tetragonal (P4mm) PbTiO3(001) sandwiched between short-circuited Pt(001) electrodes, 17 cation planes thick, ending in TiO2, fcc Pt strained to fit the film, abrupt single-domain model, with Zr in place of all the outermost cations at its top interface, polarized toward the top interface, planes counted from the interface that the polarization points away from by r²SCAN+rVV10 (remark: not checked against measurements) → cation–anion polar displacement along the film normal in cation plane 7 0.38 angstrom, cation–anion polar displacement along the film normal in cation plane 8 0.54 angstrom, cation–anion polar displacement along the film normal in cation plane 9 0.38 angstrom, cation–anion polar displacement along the film normal in cation plane 10 0.54 angstrom, cation–anion polar displacement along the film normal in cation plane 11 0.38 angstrom, cation–anion polar displacement along the film normal in cation plane 12 0.54 angstrom
a shorted capacitor of wurtzite Al0.67Sc0.33N (0001) between Ti-ended TiN(111) electrodes, 8 cation planes thick, ordered alloy with zigzag chains of the rarer cation, rock-salt TiN strained to fit the film, single domain, with 1/3 N added for each outermost cation at its top interface, polarized away from the top interface, planes counted from the interface that the polarization points away from by r²SCAN+rVV10 (remark: not checked against measurements; the electrode is strained by up to 5.6%; an interface reacted) → cation–anion polar displacement along the film normal in cation plane 7 0.55 angstrom, cation–anion polar displacement along the film normal in cation plane 8 0.59 angstrom